Calculated properties

amorphous Ga-Zn-O with Ga:Zn = 1:5, Zn atom (bonded to 4 O; 3.33 Å from the defect) at an O vacancy holding one H (charge -1; as H on metal; the missing O was bonded to 2 Ga and 1 Zn; nearest metals Ga at 1.4 Å, Ga at 1.6 Å, Zn at 1.7 Å, Zn at 3.2 Å and Zn at 3.3 Å) | r2SCAN meta-GGA (remark: not checked against measurements; a learned potential made the glass; it may ionize in a larger cell; metals trap two of the electrons, and in HSE06 such forms are almost never as stable as charge +1; without the cell's charged background, about 0.2 eV higher per unit of positive charge; with the core hole its sign may differ) | initial-state chemical shift of the Zn 1s binding energy from its mean in the defect-free film -0.41 eV | Zn 1s BE shift (initial state only, same atom, defective minus pristine) -0.02 eV
amorphous 2:1:3 indium-gallium-zinc oxide, Zn atom (neighbours O at 1.98, 2.16, 2.17, 2.25 and 2.37 Å; H at 1.74 Å; nearest metal Zn at 2.48 Å; 1.74 Å from the defect) at an O vacancy holding one H (charge +1; as H on metal; the missing O was bonded to 1 In, 1 Ga and 2 Zn; nearest metals Zn at 1.8 Å, Zn at 1.9 Å, In at 2.2 Å, Ga at 2.3 Å and Zn at 3.4 Å) | r2SCAN meta-GGA (remark: not checked against measurements; a learned potential made the glass; without the cell's charged background, about 0.2 eV higher per unit of positive charge; with the core hole its sign may differ) | initial-state chemical shift of the Zn 1s binding energy from its mean in the defect-free film 0.33 eV | Zn 1s BE shift (initial state only, same atom, defective minus pristine) 0.67 eV
amorphous In-Zn-O with In:Zn = 1:5, Zn atom (bonded to 5 O; to 4 O without the defect; 3.14 Å from the defect) at an O vacancy (charge +2; the missing O was bonded to 1 In and 2 Zn; nearest metals In at 2.1 Å, Zn at 2.3 Å, Zn at 2.4 Å, Zn at 3.1 Å and Zn at 3.1 Å) | r2SCAN meta-GGA (remark: not checked against measurements; a learned potential made the glass; without the cell's charged background, about 0.2 eV higher per unit of positive charge; with the core hole its sign may differ) | initial-state chemical shift of the Zn 1s binding energy from its mean in the defect-free film -0.27 eV | Zn 1s BE shift (initial state only, same atom, defective minus pristine) -0.16 eV
amorphous In-Zn-O with In:Zn = 2:1, Zn atom (bonded to 5 O; 2.93 Å from the defect) at interstitial H (charge +1; as a hydroxyl; nearest metals Zn at 2.4 Å, In at 2.5 Å, In at 2.6 Å, In at 2.7 Å and Zn at 2.8 Å) | r2SCAN meta-GGA (remark: not checked against measurements; a learned potential made the glass; without the cell's charged background, about 0.2 eV higher per unit of positive charge; with the core hole its sign may differ) | initial-state chemical shift of the Zn 1s binding energy from its mean in the defect-free film -0.10 eV | Zn 1s BE shift (initial state only, same atom, defective minus pristine) 0.07 eV
amorphous Ga-Zn-O with Ga:Zn = 1:2, Zn atom (bonded to 4 O; 3.91 Å from the defect) at an O vacancy holding one H (charge -1; as H on metal; the missing O was bonded to 1 Ga and 2 Zn; nearest metals Zn at 1.4 Å, Ga at 1.6 Å, Zn at 2.3 Å, Zn at 3.2 Å and Zn at 3.3 Å) | r2SCAN meta-GGA (remark: not checked against measurements; a learned potential made the glass; metals trap two of the electrons, and in HSE06 such forms are almost never as stable as charge +1; without the cell's charged background, about 0.2 eV higher per unit of positive charge; with the core hole its sign may differ) | initial-state chemical shift of the Zn 1s binding energy from its mean in the defect-free film -0.15 eV | Zn 1s BE shift (initial state only, same atom, defective minus pristine) 0.01 eV
amorphous In-Ga-Zn oxide (In:Ga:Zn = 1:4:1), Zn atom (bonded to 4 O; 3.86 Å from the defect) at interstitial H (charge -1; as H on metal; nearest metals In at 1.9 Å, Ga at 1.9 Å, Zn at 2.6 Å, Ga at 2.8 Å and Zn at 3.1 Å) | r2SCAN meta-GGA (remark: not checked against measurements; a learned potential made the glass; usually not the lowest form at this charge; includes a lasting rearrangement of the glass; without the cell's charged background, about 0.2 eV higher per unit of positive charge; with the core hole its sign may differ) | initial-state chemical shift of the Zn 1s binding energy from its mean in the defect-free film -0.12 eV | Zn 1s BE shift (initial state only, same atom, defective minus pristine) -0.04 eV
amorphous Ga-Zn-O with Ga:Zn = 2:1, Zn atom (bonded to 4 O; 3.93 Å from the defect) at interstitial H (charge -1; as a hydroxyl; nearest metals Zn at 2.3 Å, Ga at 2.4 Å, Ga at 2.5 Å, Ga at 2.7 Å and Ga at 2.8 Å) | r2SCAN meta-GGA (remark: not checked against measurements; a learned potential made the glass; metals trap two of the electrons; includes a lasting rearrangement of the glass; without the cell's charged background, about 0.2 eV higher per unit of positive charge; with the core hole its sign may differ) | initial-state chemical shift of the Zn 1s binding energy from its mean in the defect-free film 0.48 eV | Zn 1s BE shift (initial state only, same atom, defective minus pristine) -0.11 eV
amorphous In-Ga-Zn oxide (In:Ga:Zn = 1:1:2), Zn atom (bonded to 4 O; 2.45 Å from the defect) at two interstitial H from a split H2 (charge 0; as one H on metal and a hydroxyl; the metals nearest to either H are Zn at 1.6 Å, Zn at 2.5 Å, In at 2.6 Å, In at 2.6 Å and In at 2.8 Å) | r2SCAN meta-GGA (remark: not checked against measurements; a learned potential made the glass; with the core hole its sign may differ) | initial-state chemical shift of the Zn 1s binding energy from its mean in the defect-free film -0.01 eV | Zn 1s BE shift (initial state only, same atom, defective minus pristine) 0.24 eV
amorphous In-Ga-Zn oxide (In:Ga:Zn = 1:1:4), Zn atom (bonded to 4 O; 4.00 Å from the defect) at an O vacancy with one H 2.1 Å away (charge -1; as H on metal; the missing O was bonded to 1 Ga and 2 Zn; the metals nearest to the vacant site are Ga at 1.5 Å, Zn at 1.6 Å, Zn at 1.9 Å, Ga at 3.3 Å and Zn at 3.4 Å) | r2SCAN meta-GGA (remark: not checked against measurements; a learned potential made the glass; it may ionize in a larger cell; metals trap two of the electrons, and in HSE06 such forms are almost never as stable as charge +1; without the cell's charged background, about 0.2 eV higher per unit of positive charge; with the core hole its sign may differ) | initial-state chemical shift of the Zn 1s binding energy from its mean in the defect-free film -0.20 eV | Zn 1s BE shift (initial state only, same atom, defective minus pristine) -0.01 eV
amorphous Ga-Zn-O with Ga:Zn = 1:1, Zn atom (bonded to 4 O; 3.84 Å from the defect) at an O vacancy with one H 2.2 Å away (charge -1; as H on metal; the missing O was bonded to 1 Ga and 3 Zn; the metals nearest to the vacant site are Zn at 1.5 Å, Zn at 1.9 Å, Zn at 2.1 Å, Ga at 2.3 Å and Ga at 3.4 Å) | r2SCAN meta-GGA (remark: not checked against measurements; a learned potential made the glass; the structure isn't a minimum in HSE06; metals trap two of the electrons; without the cell's charged background, about 0.2 eV higher per unit of positive charge; with the core hole its sign may differ) | initial-state chemical shift of the Zn 1s binding energy from its mean in the defect-free film 0.16 eV | Zn 1s BE shift (initial state only, same atom, defective minus pristine) -0.03 eV
amorphous 1:2:1 indium-gallium-zinc oxide, Zn atom (bonded to 4 O; 3.24 Å from the defect) at an O vacancy holding one H (charge -1; as H on metal; the missing O was bonded to 1 In, 1 Ga and 1 Zn; nearest metals Ga at 1.6 Å, Zn at 1.7 Å, In at 2.5 Å, Zn at 3.2 Å and Ga at 3.2 Å) | r2SCAN meta-GGA (remark: not checked against measurements; a learned potential made the glass; metals trap two of the electrons, and in HSE06 such forms are almost never as stable as charge +1; without the cell's charged background, about 0.2 eV higher per unit of positive charge; with the core hole its sign may differ) | initial-state chemical shift of the Zn 1s binding energy from its mean in the defect-free film -0.12 eV | Zn 1s BE shift (initial state only, same atom, defective minus pristine) -0.18 eV
amorphous 5:1:6 indium-gallium-zinc oxide, Zn atom (bonded to 4 O; 3.10 Å from the defect) at an O vacancy holding one H (charge -1; as H on metal; the missing O was bonded to 1 In and 2 Zn; nearest metals Zn at 1.9 Å, Zn at 2.0 Å, In at 2.4 Å, In at 2.7 Å and Zn at 2.8 Å) | r2SCAN meta-GGA (remark: not checked against measurements; a learned potential made the glass; metals trap two of the electrons, and in HSE06 such forms are almost never as stable as charge +1; without the cell's charged background, about 0.2 eV higher per unit of positive charge; with the core hole its sign may differ) | initial-state chemical shift of the Zn 1s binding energy from its mean in the defect-free film 0.12 eV | Zn 1s BE shift (initial state only, same atom, defective minus pristine) 0.16 eV